Calculated properties

a rearranged form of amorphous Si3N4 with F and NH, after replacing 2.6 N per nm² by 3 F each, 1.16 nm² cell | r2SCAN+rVV10 (remark: a rebuilt layer, which a real surface needn't reach; one patch of a glass that a learned potential made) | highest occupied level of the slab's upper half (relative to vacuum): -7.26 eV | lowest unoccupied level of the slab's upper half (relative to vacuum): -2.56 eV